Ir monomer on Ir(110) / PBEsol / shortest distance to an Ir atom at the most stable adsorption site 2.52 Å / height above the topmost atom of the clean surface at the most stable adsorption site 1.26 Å / Bader charge q in the most favorable site -0.13 e / absolute Hirshfeld spin moment of the adatom at its most stable site 0.00 Bohr magnetons